Simulation summary

According to HSE06, interstitial Zn in diamond cubic Si (space group Fd-3m) (charge +1, spin 1/2, about Td symmetry, nucleus: Si with 4 Si at 2.36 to 2.42 Å and 1 Zn at 2.76 Å, 2.76 Å from the atom with the most spin, mean of 6 alike) (remark: probably depends on the cell's size; the isotropic part lacks core polarization) has a ²⁹Si principal hyperfine coupling constant (smallest in magnitude) of -25.4 MHz, a median-magnitude eigenvalue of A(²⁹Si) of -26.2 MHz and a largest-magnitude principal value of the ²⁹Si hyperfine tensor of -27.1 MHz. At the rev-vdW-DF2 level, cyclo[CH2CH2CH2CH2CH2CH2] on Si-terminated tetragonal MoSi2(112) (remark: this method missed its lab check on binding energies) shows a G_ads (harmonic), 10 Pa, 200 °C of 0.66 eV, a G_ads (harmonic), 10 Pa, 300 °C of 0.88 eV and a G_ads (harmonic), 10 Pa, 400 °C of 1.10 eV. At the HISS level, one added water molecule (whole or as two hydroxyls) in amorphous In-Zn oxide (In:Zn = 1:2) (at a site beside a void where it rests at charge 0 as two hydroxyls, with O bonded to Zn at 1.99 Å, In at 2.18 Å, In at 2.36 Å, and O bonded to In at 2.20 Å, In at 2.21 Å, Zn at 2.46 Å, Fermi level at the conduction band minimum, against water vapour) (remark: a learned potential made the glass; not checked against measurements, and a related check on crystals missed; without dispersion; one site in one model) shows a defect formation energy, q = 0 of -1.22 eV. At the LAK on r2SCAN geometries level, ZnO (P63mc) with In on 1.39% of the Zn sites (5.9×10²⁰ cm⁻³) (periodic array of neutral dopants, at the undoped r2SCAN lattice, no spin-orbit coupling) (remark: not checked against measurements) shows an impurity scattering potential for electrons (rms matrix element times cell volume) at q = 0.40 Å⁻¹ and 0.54 eV from the conduction band edge of 150 eV Å³. According to r2SCAN+rVV10, the etch step (*O)Si(CH3)3 + HF(g) + NH3(g) → (*O)SiF(CH3)2 + CH4(g) + NH3(g) (HF replacing CH3, with NH3 as the proton's relay) on (101) surface of α-cristobalite SiO2 bearing 2.4 trimethylsiloxy and 2.4 OH groups per nm² (1.63 nm^2 surface supercell) (remark: not checked against measurements) has a combined adsorption energy of the two reactant molecules before reaction (negative = exothermic) of -1.56 eV, a ΔE_rxn (separated reactants → separated products) of -1.87 eV, an E_rxn at the best site found, isolated reactants to isolated products of -2.02 eV and a reaction energy before product desorption, relative to the separated reactants of -2.52 eV. According to rev-vdW-DF2, CCHCO* on Co(0001) has a q_ads (Bader) of -1.08 e, a ΔΦ (after minus before adsorption) at one adsorbate per 0.85 nm² of -0.05 eV and a highest harmonic vibrational frequency of the adsorbate of 3022 cm⁻¹. At the HSE06 level, O-site vacancy in a low-density amorphous InGaZnO4 model (5.53 g/cm³) (number of atoms: 168, sample index: 3) (remark: a learned potential made the glass; not checked against measurements; corrected for the glass's own relaxation) shows a long-range migration barrier from the lowest-energy site, charge state +2 of 1.26 eV. According to CCSD(T)//ωB97X-D3(BJ), gaseous RhBr(CO) (name: bromo(carbonyl)rhodium) (remark: not checked against measurements) has an ionization energy without geometry relaxation of 9.24 eV, an adiabatic ionization energy of 8.94 eV, a vertical electron affinity (VEA) of 2.80 eV, an EA_ad of 3.01 eV and an anion vertical detachment energy of 3.13 eV. According to ωB97M-V without VV10//ωB97X-D3(BJ), gaseous ZnO (name: zinc monoxide) (remark: spin-contaminated) has a permanent electric dipole moment of 2.64 D. At the HISS level, N on O's site in amorphous In-Ga-Zn oxide (In:Ga:Zn = 1:1:2) (at an O site originally bonded to Zn at 1.96 Å, Zn at 1.97 Å, Zn at 2.12 Å, In at 2.17 Å, Fermi level at the conduction band minimum, against ½N2 and ½O2) (remark: a learned potential made the glass; not checked against measurements, and a related check on crystals missed; one site in one model) shows a defect formation energy, q = +1 of 7.03 eV and a defect formation energy, q = -1 of 3.62 eV. According to CCSD(T)//ωB97X-D3(BJ), the gas-phase dissociative ionization e⁻ + InH(NEt2) → InH + NEt2⁺ (rearranged) + 2 e⁻ (remark: not checked against measurements) has a thermochemical onset at 0 K of 6.22 eV. According to ωB97M-V/C-PCM//B3LYP-D4, the aqueous oxidation of the Si-Si bond of SiF-Si across the dimer of a nine-atom cage cut from Si(100) and capped with H (a cluster model of silicon) by HO2⁻ (reactants plus 3 explicit H2O, etchant conc. 1 M, multistep oxidative route) (remark: this method missed its lab check) has a G_rel of the product complex (25 °C, reference: infinitely separated reactants) of -530.2 kJ mol⁻¹.